Computed values

Ga₃RuNi₂Zr₃ (space group #189), ruthenium-99 Mössbauer spectra by DFT (r2SCAN) → ruthenium isomer shift referenced to metallic ruthenium -0.36 mm/s, Ru quadrupole interaction eQV_zz 1.44 mm/s, V_zz at the Ru nucleus 18.6 ×10²¹ V/m², electric field gradient asymmetry η at the ruthenium nucleus 0.00
NbRuB3 (space group Cmcm), 99Ru Mössbauer spectrum by DFT (r2SCAN) → ruthenium isomer shift referenced to metallic ruthenium -0.40 mm/s, Ru quadrupole interaction eQV_zz -0.36 mm/s, V_zz at the Ru nucleus -4.67 ×10²¹ V/m², electric field gradient asymmetry η at the ruthenium nucleus 0.86
Pt₉RuMg₂ (space group #123), ruthenium-99 Mössbauer spectra by DFT (r2SCAN) → ruthenium isomer shift referenced to metallic ruthenium -0.45 mm/s
AgRuY₂ (space group #123), ruthenium-99 Mössbauer spectra by DFT (r2SCAN) → ruthenium isomer shift referenced to metallic ruthenium -0.08 mm/s, Ru quadrupole interaction eQV_zz -0.51 mm/s, V_zz at the Ru nucleus -6.59 ×10²¹ V/m², electric field gradient asymmetry η at the ruthenium nucleus 0.00
Ru₂NbHf₃ (space group #123), ruthenium-99 Mössbauer spectra by DFT (r2SCAN) → ruthenium isomer shift referenced to metallic ruthenium -0.08 mm/s, Ru quadrupole interaction eQV_zz -0.09 mm/s, V_zz at the Ru nucleus -1.22 ×10²¹ V/m², electric field gradient asymmetry η at the ruthenium nucleus 0.00
GaRuMo₆ (space group #200), ruthenium-99 Mössbauer spectra by DFT (r2SCAN) → ruthenium isomer shift referenced to metallic ruthenium 0.15 mm/s, Ru quadrupole interaction eQV_zz 0.00 mm/s
ordered K₁.₅Na₀.₅RuO₄ (space group #15), ruthenium-99 Mössbauer spectra by DFT (r2SCAN) → ruthenium isomer shift referenced to metallic ruthenium 0.45 mm/s, Ru quadrupole interaction eQV_zz 0.17 mm/s, V_zz at the Ru nucleus 2.26 ×10²¹ V/m², electric field gradient asymmetry η at the ruthenium nucleus 0.86
Ru₂FrO₈ (space group #166), ruthenium-99 Mössbauer spectra by DFT (r2SCAN) → ruthenium isomer shift referenced to metallic ruthenium 0.92 mm/s, Ru quadrupole interaction eQV_zz -0.17 mm/s, V_zz at the Ru nucleus -2.22 ×10²¹ V/m², electric field gradient asymmetry η at the ruthenium nucleus 0.00
Ru₂Ba₆ON₆ (space group #148), ruthenium-99 Mössbauer spectra by DFT (r2SCAN) → ruthenium isomer shift referenced to metallic ruthenium 0.54 mm/s, Ru quadrupole interaction eQV_zz 0.38 mm/s, V_zz at the Ru nucleus 4.91 ×10²¹ V/m², electric field gradient asymmetry η at the ruthenium nucleus 0.00
Pt₂RuNi (space group #47), ruthenium-99 Mössbauer spectra by DFT (r2SCAN) → ruthenium isomer shift referenced to metallic ruthenium -0.26 mm/s, Ru quadrupole interaction eQV_zz 0.15 mm/s, V_zz at the Ru nucleus 1.98 ×10²¹ V/m², electric field gradient asymmetry η at the ruthenium nucleus 0.11
Ru₂NbY (space group #123), ruthenium-99 Mössbauer spectra by DFT (r2SCAN) → ruthenium isomer shift referenced to metallic ruthenium -0.04 mm/s, Ru quadrupole interaction eQV_zz 0.15 mm/s, V_zz at the Ru nucleus 1.97 ×10²¹ V/m², electric field gradient asymmetry η at the ruthenium nucleus 0.00
RuCoBa₂O₆ (space group #12), ruthenium-99 Mössbauer spectra by DFT (r2SCAN) → ruthenium isomer shift referenced to metallic ruthenium 0.02 mm/s, Ru quadrupole interaction eQV_zz 0.31 mm/s, V_zz at the Ru nucleus 3.95 ×10²¹ V/m², electric field gradient asymmetry η at the ruthenium nucleus 0.55
RuNb₃Ti₂ (space group #194), ruthenium-99 Mössbauer spectra by DFT (r2SCAN) → ruthenium isomer shift referenced to metallic ruthenium 0.26 mm/s, Ru quadrupole interaction eQV_zz 0.64 mm/s, V_zz at the Ru nucleus 8.22 ×10²¹ V/m², electric field gradient asymmetry η at the ruthenium nucleus 0.00
RuMnV₄ (space group #65), ruthenium-99 Mössbauer spectra by DFT (r2SCAN) → ruthenium isomer shift referenced to metallic ruthenium 0.25 mm/s, Ru quadrupole interaction eQV_zz -0.18 mm/s, V_zz at the Ru nucleus -2.31 ×10²¹ V/m², electric field gradient asymmetry η at the ruthenium nucleus 0.09
InRuBaP (space group #129), ruthenium-99 Mössbauer spectra by r²SCAN+rVV10 → ruthenium isomer shift referenced to metallic ruthenium -0.39 mm/s, Ru quadrupole interaction eQV_zz 0.30 mm/s, V_zz at the Ru nucleus 3.85 ×10²¹ V/m², electric field gradient asymmetry η at the ruthenium nucleus 0.00
RuCeAsO (space group #129), ruthenium-99 Mössbauer spectra by DFT (r2SCAN) → ruthenium isomer shift referenced to metallic ruthenium -0.49 mm/s, Ru quadrupole interaction eQV_zz 0.41 mm/s, V_zz at the Ru nucleus 5.30 ×10²¹ V/m², electric field gradient asymmetry η at the ruthenium nucleus 0.00
RuNaKF₆ (space group #163), ruthenium-99 Mössbauer spectra by DFT (r2SCAN) → ruthenium isomer shift referenced to metallic ruthenium -0.33 mm/s, Ru quadrupole interaction eQV_zz 1.98 mm/s, V_zz at the Ru nucleus 25.6 ×10²¹ V/m², electric field gradient asymmetry η at the ruthenium nucleus 0.06
Ru₃MgY₂ (space group #194), ruthenium-99 Mössbauer spectra by DFT (r2SCAN) → ruthenium isomer shift referenced to metallic ruthenium 0.04 mm/s, Ru quadrupole interaction eQV_zz 0.25 mm/s, V_zz at the Ru nucleus 3.17 ×10²¹ V/m², electric field gradient asymmetry η at the ruthenium nucleus 0.99
RuK₂O₃ (space group #176), ruthenium-99 Mössbauer spectra by DFT (r2SCAN) → ruthenium isomer shift referenced to metallic ruthenium 0.56 mm/s, Ru quadrupole interaction eQV_zz -0.70 mm/s, V_zz at the Ru nucleus -9.07 ×10²¹ V/m², electric field gradient asymmetry η at the ruthenium nucleus 0.00
RuMoNb₁₄ (space group #65), ruthenium-99 Mössbauer spectra by DFT (r2SCAN) → ruthenium isomer shift referenced to metallic ruthenium 0.07 mm/s, Ru quadrupole interaction eQV_zz -0.12 mm/s, V_zz at the Ru nucleus -1.53 ×10²¹ V/m², electric field gradient asymmetry η at the ruthenium nucleus 0.25
Rh₉Ru₂Mn (space group #2), ruthenium-99 Mössbauer spectra by DFT (r2SCAN) → ruthenium isomer shift referenced to metallic ruthenium -0.02 mm/s, Ru quadrupole interaction eQV_zz 0.10 mm/s, V_zz at the Ru nucleus 1.32 ×10²¹ V/m², electric field gradient asymmetry η at the ruthenium nucleus 0.78
ZnRuCoNb (space group #216), ruthenium-99 Mössbauer spectra by DFT (r2SCAN) → ruthenium isomer shift referenced to metallic ruthenium -0.17 mm/s, Ru quadrupole interaction eQV_zz 0.00 mm/s, V_zz at the Ru nucleus -0.019 ×10²¹ V/m², electric field gradient asymmetry η at the ruthenium nucleus 0.00
Ga₄RuNi₂La (space group #166), ruthenium-99 Mössbauer spectra by DFT (r2SCAN) → ruthenium isomer shift referenced to metallic ruthenium -0.51 mm/s, Ru quadrupole interaction eQV_zz -0.13 mm/s, V_zz at the Ru nucleus -1.67 ×10²¹ V/m², electric field gradient asymmetry η at the ruthenium nucleus 0.00
Rb5RuO4F2 (space group Amm2), 99Ru Mössbauer spectrum by DFT (r2SCAN) → ruthenium isomer shift referenced to metallic ruthenium 0.10 mm/s, Ru quadrupole interaction eQV_zz 1.23 mm/s, V_zz at the Ru nucleus 15.8 ×10²¹ V/m², electric field gradient asymmetry η at the ruthenium nucleus 0.11